Computed values

Formula & Space group & System & Method & Calculated minimum direct band gap [eV] & experiment \\
\hline
Sr5Se4Te & I4/m & (100) surface, 5.0 Å film & HSE06 & 3.204 & - \\
monoclinic RbSb(010) surface & P2_1/c & 7.2 Å slab & PBEsol & 0.404 & bulk RbSb (P212121): band gap = 0.88 eV \\
tetragonal BaCdAsF(100) surface & P4/nmm & 6.6 Å slab & WC & 0.934 & - \\
rhombohedral Cd4ZnSTe4(11-20) surface & R3m & 4.4 Å slab & HSE06 & 2.847 & - \\